Crystal	Case	Functional	Smallest Br-Ti-Cp angle [degrees]	Largest Br-Ti-Cp angle [degrees]
gaseous TiCpBr3⁺	doublet, cation of: tribromo(cyclopentadienyl)titanium	ωB97X-D3(BJ)	119	120